First-principles data

formula, symmetry, system, functional, remark, ΔE_sub [eV]
Ba2GeSe4, P2_1/m, "Fe dopant on a Ge site, 1 in 4", DFT-LDA, doubtful: it includes the strain energy of another functional's geometry, 1.02
Ag3AuY2, P4mm, "Ca dopant on an Y site (next to 6 Ag and 4 Au), 1 in 8", r2SCAN+SOC, doubtful: it includes the strain energy of another functional's geometry, 0.52
Nb5S4, I4/m, "Te dopant on a S site, 1 in 12", HSE06 hybrid DFT, -, 1.53
AlCaCu2S4, I-42m, "Ge dopant on an Al site, 1 in 4", HSE06 hybrid DFT, doubtful: it includes the strain energy of another functional's geometry, 1.39
ordered Ga0.875Al0.125As, Fmm2, "Zn dopant on a Ga site (site 2 of 3), 1 in 14", HSE06 hybrid DFT, doubtful: it includes the strain energy of another functional's geometry, 1.07
Mn2W, Fd-3m, "Cr dopant on a Mn site, 1 in 16", PET-OMat-S (machine-learned potential), -, 0.21
RbTe, Pbam, "Ba substituting for Rb, 1 in 16", r2SCAN+D4, -, -0.76
vysotskite (PdS), P42/m, "Br substituting for S, 1 in 16", r2SCAN+D3(BJ)-ATM, -, 0.83
NbMoSn2S8, Pmm2, "Sb substituting for Sn (site 2 of 2), 1 in 4", rVV10, -, 0.32
ordered Mg0.75Cd0.25Te, P-4m2, "Se dopant on a Te site (next to 2 Cd and 2 Mg), 1 in 16", GGA-PBEsol, -, -0.50
Ca2Ga2Sr, I4/mmm, "Ta dopant on a Sr site, 1 in 5", optB88-vdW, doubtful: it includes the strain energy of another functional's geometry, 3.84
Ba2O9V5, P4/mmm, "P dopant on an O site (site 4 of 4), 1 in 18", r2SCAN+rVV10, -, 7.10
Cu3Ga4InY2, C222, "Sn dopant on a Ga site (site 1 of 3), 1 in 12", BEEF-vdW, doubtful: it includes the strain energy of another functional's geometry, 0.37
HNaS, R3m, "P dopant on a S site, 1 in 12", vdW-DF-C09, doubtful: it includes the strain energy of another functional's geometry, 3.03
CaCuSb, P6_3/mmc, "Bi dopant on a Ca site, 1 in 8", mBEEF, doubtful: it includes the strain energy of another functional's geometry, 3.30
Au4Ti, C2/m, "As dopant on an Au site, 1 in 24", r2SCAN meta-GGA, -, 1.05
Ge2IrNiSi2, R-3m, "Al dopant on a Ge site, 1 in 8", revTPSS, doubtful: it includes the strain energy of another functional's geometry, -0.69
Al3AuCa3Ge2, P31m, "Pb dopant on an Al site, 1 in 9", DFT-LDA, doubtful: it includes the strain energy of another functional's geometry, 0.89
GeSb2Se2Te2, Cm, "Bi substituting for Te (next to 3 Ge and 3 Sb), 1 in 12", r2SCAN+rVV10, -, 0.65
FeNi5P, P4/mmm, "Mn substituting for Fe, 1 in 4", GGA-PBEsol, -, -0.21
As2Cd, I4_122, "In dopant on an As site, 1 in 16", r2SCAN meta-GGA, -, 1.67
Ag2Co2Cu3, Cm, "Pd dopant on an Ag site (next to 4 Ag, 5 Co and 3 Cu), 1 in 10", HSE06 hybrid DFT, doubtful: it includes the strain energy of another functional's geometry, -1.26
Cd3PbSe2Te2, Cm, "As dopant on a Te site (next to 4 Cd), 1 in 8", GGA-PBEsol, doubtful: this method may have relaxed the cell to another structure than the given one, 1.44
AlCo7, Fm-3m, "Rh dopant on a Co site (next to 12 Co), 1 in 28", PET-OMat-S (machine-learned potential), -, 0.03